Q: What does Meep, on r2SCAN give for MnAl4C2 [C2/m] (gap: HSE06, wavelength: 248, period: 100, width: 30, height: 150)?
A: The wire-grid extinction ratio at 248 nm is 28.0 dB and the wire-grid transmittance at 248 nm is 44 %.

Q: What does B3LYP give for Li5Al3B2Te10 [P1]?
A: The volume is 31.7 Å³ per atom.

Q: What does r²SCAN give for Tl2MgNiAl10F36 [P-1]?
A: The bulk modulus is 56 GPa.

Q: What does r²SCAN give for the (01-2) surface plane of CuAl3SiAs4Se [P1]?
A: The surface energy is 0.73 J/m².

Task: estimate the r²SCAN result for the (001) surface plane of V2Mo2C3 [I4/mmm].
Answer: surface energy 1.96 J/m²

Q: What does r²SCAN give for the (331) surface of Ru2HfGa [Fm-3m]?
A: The work function is 4.26 eV.

Task: estimate the r²SCAN result for Hf2SnO6 [Pbcn].
Answer: bulk modulus 195 GPa

Q: What does optB86b-vdW give for beta-silver monoiodide?
A: The net moment is 0.00 μB per atom.

Task: estimate the Boltzmann equation in r2SCAN+U result for nickel(II) stannate [R-3] (remark: without scattering by spins).
Answer: ratio of the best direction's lattice thermal conductivity to the worst's at 300 K by the Boltzmann equation in r2SCAN+U 1.06, lattice thermal conductivity in r2SCAN+U at 300 K in the worst direction 13.7 W/(m K) and mean lattice thermal conductivity at 300 K by the Boltzmann equation in r2SCAN+U 13.98 W/(m K)

Task: estimate the r²SCAN result for SrCaSn [F-43m].
Answer: net moment 0.00 μB per atom

Q: What does r²SCAN give for rhombohedral trinickel carbide?
A: The net moment is 0.00 μB per atom.

Q: What does r2SCAN+rVV10 give for MgGa2Te4 [I-4]?
A: The shear modulus is 17 GPa and the Young's modulus is 44 GPa.

Q: What does r2SCAN+U give for YCu2O4 [I41/a]?
A: The shear modulus is 72 GPa and the Young's modulus is 191 GPa.

Task: estimate the r2SCAN+rVV10, quasi-harmonic to first order result for InAl2BiSb2 [I-4m2].
Answer: mean linear thermal expansion at 300 K by r2SCAN 4.8 10⁻⁶/K, mean linear thermal expansion from 300 to 1000 K by r2SCAN 5.3 10⁻⁶/K, mean Grüneisen parameter at 300 K by r2SCAN 0.58 and thermal pressure coefficient at 300 K by r2SCAN 0.71 MPa/K

Task: estimate the perturbation theory (r2SCAN) result for MgPo [R-3m] (temperature: 900, bands: hse06, carriers: electrons, doping: 19).
Answer: electronic permittivity, as AMSET was given it 9.9

Task: estimate the DD-r2SCANH result for KLiC2 [Pnma].
Answer: computed band gap 6.88 eV